Calculated properties

r²SCAN gives NaLiNb2O4 in P-3m1 a mh (∥ ab) of 0.56 m_0 and a mh* (∥ c) of 1.7 m_0.